First-principles data

Al substituting for Zn in InGaZnO4 (R3m) (1 in 4) was studied in DFT-PBEsol, where its lattice constant a equals 3.328 Å, its lattice constant c equals 25.68 Å, its mean distance from the doped site to its 4 nearest neighbours equals 1.826 Å and its change in volume per atom equals 0.145 %.

CCa₃Te (Pm-3m) was studied in MACE-MPA-0 (machine-learned potential), where its bulk modulus equals 41 GPa.

The (11-20) surface of CdSnSb2 (P3m1) (9.2 Å film) was studied in optB88-vdW, where its electron affinity equals 4.42 eV.

As₂GeOSi (Cc) was studied in PBE+D3(BJ) (remark: doubtful: it includes the strain energy of another functional's geometry), where its formation energy equals -0.51 eV per atom.

A neutral copper interstitial defect in O₂Si (Pna2₁) (24-atom cell) was studied in HSEsol, where its calculated gap between filled and empty levels equals 0.881 eV, its net spin moment of the cell equals 1 μB and its largest spin moment on one atom equals 0.195 μB.

Within DFT (r2SCAN), Mo₅Ti₂(001) surface (C2/m) (13.9 Å film) is found to have a density of states within about 0.2 eV of the Fermi level of 0.969 states/eV per atom.

A neutral vacant indium site (site 2 of 2) in AlIn₂N₃ (Cmc2₁) (24-atom cell) was studied in DFT-PBEsol (remark: doubtful), where its largest spin moment on one atom equals 0.501 μB.

C₂HfSi(11-20) surface (R3m) (9.9 Å film) was studied in PBE0@PBE, where its calculated smallest direct gap equals 2.406 eV.

Within DFT-PBEsol, AlGa₂InO₆ (R3) is found to have a formation energy of -2.12 eV per atom.

A neutral Ge vacancy in GeSi3 (P-4m2) (64-atom cell, Si-rich) was studied in DFT-PBE (remark: doubtful: it includes the strain energy of another functional's geometry), where its formation energy equals 3.30 eV.

Germanium at the phosphorus position in CNa₂O₇PSc (P2₁/m) (1 in 4) was studied in DFT-PBE, where its net spin moment of the cell equals 1 μB and its largest spin moment on one atom equals 0.070 μB.

The (001) surface of rock-salt ScSb (Fm-3m) (8.8 Å film) was studied in RPBE (remark: doubtful: it includes the strain energy of another functional's geometry), where its surface energy equals 0.42 J/m².

Within DFT-PBEsol, GaAl3As4 (Pm) is found to have a formation energy of -0.39 eV per atom.

AlB2-type B₂Zr(11-20) surface (6.3 Å film) was studied in DFT (LDA), where its density of states within about 0.2 eV of the Fermi level equals 0.407 states/eV per atom.

L10 FeNi(110) surface (10.5 Å film) was studied in WC (remark: doubtful), where its spin polarisation near the Fermi level equals -55.64 %.

Within DFT-PBE, a sheet of In4Ga2Se3S3 is found to have an energy of mixing from In2GaSe3 and In2GaS3 as such sheets of 5.534 meV/atom.

GeSSe₃Sn (Cm) was studied in PET-OMAD-S+D3(BJ) (machine-learned potential), where its volume equals 21.2 Å³ per atom.

Within SevenNet-0 (machine-learned potential), nitrogen at the oxygen position (site 2 of 5) in monoclinic O₃Sc₂ (1 in 18) is found to have a substitution energy of 5.07 eV.

S₂SeSnTeW (P3m1) was studied in rVV10, where its lattice constant a equals 3.579 Å and its lattice constant c equals 12.77 Å.

As₃GaIn₂(100) surface (I-4m2) (8.4 Å film) was studied in DFT-PBEsol, where its electron affinity equals 4.04 eV.

C₂N₄NbTa₄W (Imm2) was studied in DFT (LDA), where its volume equals 11.1 Å³ per atom.

Within DFT-PBE, AuCuSb₂ (P-3m1) is found to have a volume of 22.0 Å³ per atom.

A neutral vacant lithium site (14-fold site) in α-H₂LiN (32-atom cell) was studied in DFT (LDA), where its calculated widest gap near the Fermi level equals 2.779 eV and its calculated gap between filled and empty levels equals 0.000 eV.

A neutral vacant hafnium site in HfTe₂ (P-3m1) (27-atom cell, Hf-rich) was studied in DFT-PBE (remark: doubtful: it includes the strain energy of another functional's geometry), where its formation energy equals 3.81 eV.